DFT results

crystal & symmetry & theory & remark & result \\
\hline
Sr3Bi4 & Fdd2 & SevenNet-0 (machine-learned potential) & - & shear modulus (Hill average) 6.82 GPa; Young's modulus (Hill average) 18.67 GPa; Poisson's ratio (Hill average) 0.369; longitudinal speed of sound in a polycrystal 2.159 km/s; transverse speed of sound in a polycrystal 0.984 km/s; elastic Debye temperature 99.11 K \\
Bi2FeAlO6 & Pmm2 & r2SCAN+rVV10 & not the ground state; doubtful & hole mass (harmonic mean over directions) 3.397 m_e \\